{"formula": "SnSiTe", "sg": "P4/nmm, No. 129", "case": "substitutional Se impurity at the Te site (Se_{Te}), 1 in 8", "xc": "LDA", "density of states within about 0.4 eV of the Fermi level [states/eV per atom]": 0.397}
{"formula": "NbWS3Se", "sg": "P3m1", "case": "neutral Se-on-S antisite (site 1 of 3), 24-atom cell", "xc": "LDA", "remark": "doubtful", "density of states within about 0.4 eV of the Fermi level [states/eV per atom]": 0.391}